DFT results

Mo4Se5Te3 in P3m1 by PET-OMat-S+D3(BJ) (machine-learned potential) -> min. optical phonon freq. at Γ (imag. as negative) 17.99 1/cm
wurtzite GaN, (10-10)-plane biaxial strain: +1.6% by PET-OMAD-S+D3(BJ) (machine-learned potential) -> min. optical phonon freq. at Γ (imag. as negative) 130.4 1/cm
CaF2-type PtAl2 by MACE-MPA-0 (machine-learned potential) -> min. optical phonon freq. at Γ (imag. as negative) 223.8 1/cm
Pb2BiTaO6 in P4/mmm by GGA-PBE -> min. optical phonon freq. at Γ (imag. as negative) -243.7 1/cm
LaBiSc2O6 in I-42m by SevenNet-l3i5 (machine-learned potential) -> min. optical phonon freq. at Γ (imag. as negative) -179.8 1/cm
3C-SiC, (001)-plane biaxial strain: +0.5% by PBEsol+D3 -> min. optical phonon freq. at Γ (imag. as negative) 805.6 1/cm
NiSe in P4_2/mmc by PET-OMAD-S (machine-learned potential) -> min. optical phonon freq. at Γ (imag. as negative) 132.7 1/cm
Ca2ZrTiO6 in I4/m by GGA-PBEsol -> min. optical phonon freq. at Γ (imag. as negative) -141.4 1/cm, average electronic part of the relative permittivity 5.410, direction-averaged n(0) 2.326, extraordinary minus ordinary refractive index 0.026
wurtzite CuI in P6_3mc by MACE-MPA-0+D3(BJ) (machine-learned potential) -> min. optical phonon freq. at Γ (imag. as negative) 33.73 1/cm
In2AlSb3 in P3m1 by r²SCAN -> min. optical phonon freq. at Γ (imag. as negative) 24.84 1/cm
ZrPtGe in F-43m by GGA-PBE -> min. optical phonon freq. at Γ (imag. as negative) 172.3 1/cm
In5NAs4 in R3m by MACE-MPA-0 (machine-learned potential) -> min. optical phonon freq. at Γ (imag. as negative) 28.88 1/cm